La6As2SbBi3 (C2/m) / TM / density of states within about 0.4 eV of the Fermi level 0.216 states/eV per atom
Ba8SbP3 (Amm2) / DFT (r2SCAN) (remark: doubtful) / density of states within about 0.4 eV of the Fermi level 0.483 states/eV per atom
Nb9FeRu2 (C2/m, monoclinic) / DFT (PBEsol) / density of states within about 0.4 eV of the Fermi level 0.725 states/eV per atom / shear modulus (Hill average) 82.52 GPa / Young's modulus (Hill average) 219.7 GPa / highest zone-centre vibration of the computed cell 268.1 cm⁻¹ / energy of mixing from Nb3Ru and Nb3Fe in the P4/mmm structure 1.160 meV/atom / Poisson's ratio (Hill average) 0.331
LuAg2In (I4/mmm) / DFT (r2SCAN) / density of states within about 0.4 eV of the Fermi level 0.315 states/eV per atom
BaCu2O3 (Cmmm) / hybrid DFT (HSE06) / density of states within about 0.4 eV of the Fermi level 0.217 states/eV per atom
Pb4S7O (P1, triclinic) / DFT (r2SCAN) / density of states within about 0.4 eV of the Fermi level 0.354 states/eV per atom
ZrNi2Si2 (Fmmm, orthorhombic) / SCAN / density of states within about 0.4 eV of the Fermi level 0.553 states/eV per atom
Hf4GeC3 (Pm-3m, cubic) / hybrid DFT (HSE06) / density of states within about 0.4 eV of the Fermi level 0.109 states/eV per atom